orthorhombic BiCuS₃Sr [Pnma, no. 62] | r2SCAN meta-GGA | average Bader volume of Sr: 18.4 Å3 | average Bader volume of Bi: 22.4 Å3 | average Bader volume of Cu: 13.9 Å3 | average Bader volume of S: 26.7 Å3
rhombohedral As₃AuSn₄ [R3m, no. 160] | r²SCAN+rVV10 | average Bader volume of Au: 31.1 Å3 | average Bader volume of Sn: 28.2 Å3 | average Bader volume of As: 32.5 Å3
monoclinic MgO₁₂Te₃W [P2, no. 3] | r2SCAN meta-GGA | average Bader volume of Mg: 5.0 Å3 | average Bader volume of W: 8.8 Å3 | average Bader volume of Te: 10.7 Å3 | average Bader volume of O: 15.3 Å3
monoclinic AuIn₂Pd₆ [C2/m, no. 12] | r2SCAN meta-GGA | average Bader volume of Pd: 16.4 Å3 | average Bader volume of Au: 18.2 Å3 | average Bader volume of In: 14.8 Å3
orthorhombic CuPd₈Te₂ [Immm, no. 71] | r2SCAN meta-GGA | average Bader volume of Pd: 16.3 Å3 | average Bader volume of Cu: 11.8 Å3 | average Bader volume of Te: 19.4 Å3
tetragonal B₂CoNiSc [I4̄m2, no. 119] | r2SCAN meta-GGA | average Bader volume of Sc: 9.2 Å3 | average Bader volume of Co: 10.9 Å3 | average Bader volume of Ni: 11.0 Å3 | average Bader volume of B: 9.5 Å3
rhombohedral B₉MgN [R3̄m, no. 166] | r2SCAN meta-GGA | average Bader volume of Mg: 5.6 Å3 | average Bader volume of B: 7.5 Å3 | average Bader volume of N: 13.2 Å3
hexagonal Nb₂TiZn₆ [P6/mmm, no. 191] | r2SCAN meta-GGA | average Bader volume of Ti: 12.0 Å3 | average Bader volume of Nb: 15.9 Å3 | average Bader volume of Zn: 15.4 Å3
Mg8Ni2In3 [Cmmm] | r2SCAN meta-GGA | average Bader volume of Mg: 8.4 Å3 | average Bader volume of Ni: 42.9 Å3 | average Bader volume of In: 40.6 Å3
monoclinic CuF₇FeNa₂ [C2/c, no. 15] | r²SCAN+U | average Bader volume of Na: 8.9 Å3 | average Bader volume of Cu: 8.7 Å3 | average Bader volume of Fe: 7.3 Å3 | average Bader volume of F: 14.9 Å3
SrCa4Pd2 [P21/m] | r2SCAN meta-GGA | average Bader volume of Sr: 26.7 Å3 | average Bader volume of Ca: 21.3 Å3 | average Bader volume of Pd: 53.2 Å3
monoclinic AsCl₄Tl [P2₁/c, no. 14] | r²SCAN+rVV10 | average Bader volume of Tl: 29.9 Å3 | average Bader volume of As: 16.6 Å3 | average Bader volume of Cl: 30.9 Å3
MgRuP [P-62m] | r2SCAN meta-GGA | average Bader volume of Mg: 5.0 Å3 | average Bader volume of Ru: 18.4 Å3 | average Bader volume of P: 19.0 Å3
Cs3Zr7BCl20 [R-3c] | r²SCAN+rVV10 | average Bader volume of Cs: 35.6 Å3 | average Bader volume of Zr: 13.3 Å3 | average Bader volume of B: 16.3 Å3 | average Bader volume of Cl: 29.3 Å3
orthorhombic Cu₅Y₆Zn [Cmmm, no. 65] | r2SCAN meta-GGA | average Bader volume of Y: 16.9 Å3 | average Bader volume of Cu: 25.2 Å3 | average Bader volume of Zn: 25.6 Å3
tetragonal Ca₁₂Sr₃Y [P4/mmm, no. 123] | r2SCAN meta-GGA | average Bader volume of Sr: 32.9 Å3 | average Bader volume of Ca: 42.6 Å3 | average Bader volume of Y: 104.8 Å3
tetragonal Al₃Cu₄La₂Mg [P4̄m2, no. 115] | r2SCAN meta-GGA | average Bader volume of La: 23.0 Å3 | average Bader volume of Mg: 7.1 Å3 | average Bader volume of Cu: 24.4 Å3 | average Bader volume of Al: 14.0 Å3
C7H7NO4Se [P212121] | r²SCAN+rVV10 | average Bader volume of C: 9.4 Å3 | average Bader volume of H: 3.7 Å3 | average Bader volume of O: 17.3 Å3 | average Bader volume of N: 16.0 Å3 | average Bader volume of Se: 18.1 Å3
TlBaScCl6 [P-31c] | r²SCAN+rVV10 | average Bader volume of Tl: 32.9 Å3 | average Bader volume of Ba: 28.7 Å3 | average Bader volume of Sc: 9.6 Å3 | average Bader volume of Cl: 34.5 Å3
Ni14IrSn [Amm2] | r2SCAN meta-GGA | average Bader volume of Ni: 11.0 Å3 | average Bader volume of Ir: 16.4 Å3 | average Bader volume of Sn: 13.3 Å3
monoclinic I₈La₂Sn [C2/m, no. 12] | r²SCAN+rVV10 | average Bader volume of La: 23.0 Å3 | average Bader volume of Sn: 24.9 Å3 | average Bader volume of I: 46.6 Å3
ZnSe [R3m] | r2SCAN meta-GGA | average Bader volume of Zn: 14.6 Å3 | average Bader volume of Se: 30.8 Å3
Sr2PtAg3Sn4 [P-4m2] | r2SCAN meta-GGA | average Bader volume of Sr: 20.6 Å3 | average Bader volume of Pt: 27.9 Å3 | average Bader volume of Ag: 24.4 Å3 | average Bader volume of Sn: 26.9 Å3
rhombohedral AsFe₃Mg₂ [R3̄m, no. 166] | r2SCAN meta-GGA | average Bader volume of Mg: 5.9 Å3 | average Bader volume of Fe: 17.8 Å3 | average Bader volume of As: 22.0 Å3
monoclinic GaIn₂Na₃O₆ [C2/m, no. 12] | r2SCAN meta-GGA | average Bader volume of Na: 7.9 Å3 | average Bader volume of In: 11.7 Å3 | average Bader volume of Ga: 7.5 Å3 | average Bader volume of O: 14.2 Å3
monoclinic GeIr₂SnTa₂ [Pm, no. 6] | r2SCAN meta-GGA | average Bader volume of Ta: 14.8 Å3 | average Bader volume of Ir: 23.6 Å3 | average Bader volume of Sn: 19.1 Å3 | average Bader volume of Ge: 16.9 Å3
Gd11Y5O24 [C2] | r2SCAN meta-GGA | average Bader volume of Gd: 15.3 Å3 | average Bader volume of Y: 13.0 Å3 | average Bader volume of O: 16.1 Å3
orthorhombic Pb₂Se₃Sn [Immm, no. 71] | r²SCAN+rVV10 | average Bader volume of Pb: 25.5 Å3 | average Bader volume of Sn: 24.0 Å3 | average Bader volume of Se: 31.5 Å3
KThF5 [C2/c] | r2SCAN meta-GGA | average Bader volume of K: 19.6 Å3 | average Bader volume of Th: 16.7 Å3 | average Bader volume of F: 15.7 Å3
tetragonal ScTe [P4/nmm, no. 129] | r²SCAN+rVV10 | average Bader volume of Sc: 12.8 Å3 | average Bader volume of Te: 37.3 Å3
hexagonal AlC₂HfNb₂ [P6₃/mmc, no. 194] | r2SCAN meta-GGA | average Bader volume of Hf: 10.9 Å3 | average Bader volume of Nb: 14.9 Å3 | average Bader volume of Al: 18.3 Å3 | average Bader volume of C: 12.1 Å3
Li5InSe4 [Pmmn] | r2SCAN meta-GGA | average Bader volume of Li: 4.0 Å3 | average Bader volume of In: 20.6 Å3 | average Bader volume of Se: 45.4 Å3